DFT results

At the PBE level, Ni3Cu3Sn2 in #6 shows a D(E) averaged from about 0.2 eV below to about 0.2 eV above EF of 0.487 states/eV per atom.
At the PBEsol level, LiNiO2 in C2/m (remark: doubtful) shows a D(E) averaged from about 0.2 eV below to about 0.2 eV above EF of 0.264 states/eV per atom and a spin polarization P close to the Fermi level of 97.34 %.
At the PBE level, rock-salt ScP in Fm-3m shows a D(E) averaged from about 0.2 eV below to about 0.2 eV above EF of 0.127 states/eV per atom, a polycrystalline shear modulus in the Voigt-Reuss-Hill approximation of 63.52 GPa, a Young's modulus (Voigt–Reuss–Hill average) of 156.6 GPa, an elastic stiffness constant C11 of 219.3 GPa, an elastic stiffness constant C12 of 37.01 GPa and an elastic stiffness constant C44 of 49.71 GPa.
At the PBEsol level, InCu3O2 in #166 ((0001) biaxial strain, ε∥ = +3.6%, ε⊥ = 0) (remark: doubtful) shows a D(E) averaged from about 0.2 eV below to about 0.2 eV above EF of 0.040 states/eV per atom.
At the PBE level, tetragonal diplatinum silicide shows a D(E) averaged from about 0.2 eV below to about 0.2 eV above EF of 0.257 states/eV per atom and an average electron speed at the Fermi level of 10.37 10⁵ m/s.
At the PBEsol level, Pd3Li in #221 (in the unit cell of Pd3Sn) shows a D(E) averaged from about 0.2 eV below to about 0.2 eV above EF of 1.089 states/eV per atom and an average electron speed at the Fermi level of 2.842 10⁵ m/s.
At the LAK level, L10 MnGa ((001) biaxial strain, ε∥ = +1.5%, ε⊥ = 0) shows a D(E) averaged from about 0.2 eV below to about 0.2 eV above EF of 0.573 states/eV per atom, an average electron speed at the Fermi level of 5.215 10⁵ m/s, a spin polarization P close to the Fermi level of -29.21 % and a largest atomic spin magnetic moment of 3.311 μ_B.
According to PBEsol, AlW in #65 has a D(E) averaged from about 0.2 eV below to about 0.2 eV above EF of 0.470 states/eV per atom and an average electron speed at the Fermi level of 7.236 10⁵ m/s.
According to PBE, ε-tetramanganese nitride (remark: doubtful) has a D(E) averaged from about 0.2 eV below to about 0.2 eV above EF of 1.009 states/eV per atom, a spin polarization P close to the Fermi level of 56.49 % and a largest atomic spin magnetic moment of 3.307 μ_B. Experiment gives it an ordered moment of 0.9 μB (perovskite type, for Mn, Mn(f) site, antiparallel to Mn(e)).
At the WC level, hexagonal close-packed elemental tin (at 1.5 GPa) shows a D(E) averaged from about 0.2 eV below to about 0.2 eV above EF of 0.492 states/eV per atom.
At the PBEsol level, NiAuIn in #156 shows a D(E) averaged from about 0.2 eV below to about 0.2 eV above EF of 0.510 states/eV per atom.
According to PBE+D3, InGaNSb in #156 (+1% isotropic strain within the (0001) plane) has a D(E) averaged from about 0.2 eV below to about 0.2 eV above EF of 0.200 states/eV per atom.
At the PBE level, ordered Zr0.5Ti0.5Si in #25 (at 5 GPa) shows a D(E) averaged from about 0.2 eV below to about 0.2 eV above EF of 0.513 states/eV per atom and an average electron speed at the Fermi level of 4.664 10⁵ m/s.
At the LDA level, ordered CdS0.25Se0.75 in #123 (remark: doubtful) shows a D(E) averaged from about 0.2 eV below to about 0.2 eV above EF of 0.179 states/eV per atom.
At the r2SCAN+rVV10+SOC level, SnCdSeTe in R3m shows a D(E) averaged from about 0.2 eV below to about 0.2 eV above EF of 0.084 states/eV per atom.
At the PBE level, CeIr3B2 in #191 (in the unit cell of LuIr3B2) (remark: doubtful) shows a D(E) averaged from about 0.2 eV below to about 0.2 eV above EF of 0.680 states/eV per atom.